Simulation summary

BEEF-vdW predicts that TiPd₃Zn₂ (P4/mmm) (remark: doubtful: it includes the strain energy of another functional's geometry) has a formation energy of -0.52 eV per atom.
r²SCAN predicts that Cd2Zn3S3Se2 (Cm) has a lattice constant a of 6.935 Å, a lattice constant b of 4.004 Å and a lattice constant c of 16.77 Å.
r²SCAN predicts that a neutral copper vacancy defect in K₂CuIrH₆ (P3̄m1) (60-atom supercell) has a total spin magnetic moment of the cell of 1 μ_B and a largest atomic spin magnetic moment of 0.294 μ_B.
r2SCAN0 predicts that MgCd₇Se₄Te₄ (P3m1) has a computed maximum bandgap in the neighbourhood of the Fermi energy of 2.012 eV and a computed energy gap between occupied and unoccupied states of 2.012 eV.
r²SCAN gives the (110) facet of AgIn₄ (I4/mmm) (d_slab = 7.0 Å) (remark: doubtful) a N(E) within ~0.2 eV of EF of 0.406 states/eV per atom.
BEEF-vdW predicts that a neutral Al vacancy (site 2 of 5) in Ni2CuAl5 (R3m) (32-atom cell) has a N(E) within ~0.4 eV of EF of 0.483 states/eV per atom.
HSE predicts that a substitutional antimony impurity at the tellurium site (site 8 of 8) in W₂TiMoTe₈ (P3m1) (site fraction 1/24) has a N(E) within ~0.4 eV of EF of 0.208 states/eV per atom.
DFT-LDA gives the (10-10) surface of RhB (P63/mmc) (8.7 Å film) a N(E) within ~0.2 eV of EF of 0.244 states/eV per atom.